[r2SCAN] Sc2MgB6 (space group Pbam): density ρ = 3.32 g cm⁻³, energy relative to competing phases = 63 meV/atom, cohesive energy = 5.82 eV atom⁻¹, density of states at the Fermi energy = 0.19 per eV per atom